First-principles data

Calculations on BaPdPtAu3 intermetallic (P-6m2, hexagonal) with r2SCAN meta-GGA yield a wavelength (dip in reflectance) of 560 nm and a reflectance (dip in reflectance) of 48 %.
Calculations on Ni5GeB2 (I4/mcm, tetragonal) with r2SCAN meta-GGA yield a wavelength (dip in reflectance) of 410 nm and a reflectance (dip in reflectance) of 38 %.
Calculations on CsH2Te (Cmcm, orthorhombic) with r2SCAN+rVV10 yield a wavelength (dip in reflectance) of 690 nm and a reflectance (dip in reflectance) of 9 %.
Calculations on Mg3Ga2Al2 intermetallic (Immm, orthorhombic) with r2SCAN meta-GGA yield a wavelength (dip in reflectance) of 430 nm and a reflectance (dip in reflectance) of 79 %.
Calculations on Sc6AsN2S3 (C2/m, monoclinic) with r2SCAN meta-GGA yield a wavelength (dip in reflectance) of 460 nm and a reflectance (dip in reflectance) of 23 %.
With r2SCAN meta-GGA, we obtain for TiRh5 intermetallic (Cmmm, orthorhombic) a wavelength (dip in reflectance) of 500 nm and a reflectance (dip in reflectance) of 69 %.
Calculations on PdSbAs2 (C2/m, monoclinic) with r2SCAN meta-GGA yield a wavelength (dip in reflectance) of 600 nm and a reflectance (dip in reflectance) of 57 %.
Calculations on the palladium bismuth antimonide PdBiSb (F-43m, cubic) with r2SCAN+rVV10 yield a wavelength (dip in reflectance) of 620 nm and a reflectance (dip in reflectance) of 58 %.
Calculations on YPd8Pt4 intermetallic (I4/mmm, tetragonal) with r2SCAN meta-GGA yield a wavelength (dip in reflectance) of 410 nm and a reflectance (dip in reflectance) of 57 %.
With r2SCAN meta-GGA, we obtain for SrRh2IrGa4 intermetallic (R-3m, rhombohedral) a wavelength (dip in reflectance) of 440 nm and a reflectance (dip in reflectance) of 38 %.
Calculations on the chromium titanium nitride CrTiN2 (R-3m, rhombohedral) with r2SCAN meta-GGA yield a wavelength (dip in reflectance) of 530 nm and a reflectance (dip in reflectance) of 29 %.
With r2SCAN meta-GGA, we obtain for Ca2IrZn intermetallic (Amm2, orthorhombic) a wavelength (dip in reflectance) of 420 nm and a reflectance (dip in reflectance) of 44 %.
With r2SCAN meta-GGA, we obtain for Zr3RuGa3Ge2 (P-62m) a wavelength (dip in reflectance) of 480 nm and a reflectance (dip in reflectance) of 47 %.
Calculations on CoGe2 (cobalt digermanide) (Fm-3m, cubic) with r2SCAN meta-GGA yield a wavelength (dip in reflectance) of 410 nm and a reflectance (dip in reflectance) of 34 %.
Calculations on Mg3Ag2Ga2 intermetallic (Immm, orthorhombic) with r2SCAN meta-GGA yield a wavelength (dip in reflectance) of 740 nm and a reflectance (dip in reflectance) of 71 %.
Calculations on SrLaTe2 (R-3m) with r2SCAN+rVV10 yield a wavelength (dip in reflectance) of 590 nm and a reflectance (dip in reflectance) of 11 %.
Calculations on Y2Ag2GeSi (P-6m2, hexagonal) with r2SCAN meta-GGA yield a wavelength (dip in reflectance) of 700 nm and a reflectance (dip in reflectance) of 55 %.
With r2SCAN meta-GGA, we obtain for the strontium iridium silicide SrIr3Si2 (Imma, orthorhombic) a wavelength (dip in reflectance) of 560 nm and a reflectance (dip in reflectance) of 37 %.
With r2SCAN meta-GGA, we obtain for the calcium scandium selenide CaSc4Se5 (C2/m, monoclinic) a wavelength (dip in reflectance) of 480 nm and a reflectance (dip in reflectance) of 6 %.
With r2SCAN meta-GGA, we obtain for the yttrium copper nitride Y2CuN (Cmcm, orthorhombic) a wavelength (dip in reflectance) of 580 nm and a reflectance (dip in reflectance) of 35 %.
With r2SCAN meta-GGA, we obtain for CaHfIr2 (P4/mmm) a wavelength (dip in reflectance) of 420 nm and a reflectance (dip in reflectance) of 32 %.
With r2SCAN meta-GGA, we obtain for ZrNiRhIr intermetallic (Pmmm, orthorhombic) a wavelength (dip in reflectance) of 670 nm and a reflectance (dip in reflectance) of 48 %.
With r2SCAN meta-GGA, we obtain for LaCu4Zn2 intermetallic (I4/mmm, tetragonal) a wavelength (dip in reflectance) of 510 nm and a reflectance (dip in reflectance) of 53 %.
Calculations on the barium palladium gold germanide Ba2Pd4AuGe3 (P-4m2, tetragonal) with r2SCAN meta-GGA yield a wavelength (dip in reflectance) of 450 nm and a reflectance (dip in reflectance) of 34 %.
Calculations on the yttrium hafnium nickel phosphide YHfNi2P2 (P6_3/mmc, hexagonal) with r2SCAN meta-GGA yield a wavelength (dip in reflectance) of 520 nm and a reflectance (dip in reflectance) of 31 %.
Calculations on MgAgZn intermetallic (Imma, orthorhombic) with r2SCAN meta-GGA yield a wavelength (dip in reflectance) of 450 nm and a reflectance (dip in reflectance) of 67 %.
With r2SCAN meta-GGA, we obtain for Pd2ZnIn intermetallic (P4/mmm, tetragonal) a wavelength (dip in reflectance) of 480 nm and a reflectance (dip in reflectance) of 38 %.
Calculations on ScPTe (Pmmn, orthorhombic) with r2SCAN+rVV10 yield a wavelength (dip in reflectance) of 560 nm and a reflectance (dip in reflectance) of 32 %.
Calculations on Y2Ag3ZnAl4 intermetallic (P-4m2, tetragonal) with r2SCAN meta-GGA yield a wavelength (dip in reflectance) of 610 nm and a reflectance (dip in reflectance) of 42 %.
Calculations on V2MnFe intermetallic (Fm-3m, cubic) with r2SCAN meta-GGA yield a wavelength (dip in reflectance) of 420 nm and a reflectance (dip in reflectance) of 48 %.
With r2SCAN meta-GGA, we obtain for the strontium calcium zinc silicide SrCaZnSi3 (Fmmm, orthorhombic) a wavelength (dip in reflectance) of 610 nm and a reflectance (dip in reflectance) of 27 %.
Calculations on Sc4Rh2AuIn (R-3m) with r2SCAN meta-GGA yield a wavelength (dip in reflectance) of 570 nm and a reflectance (dip in reflectance) of 31 %.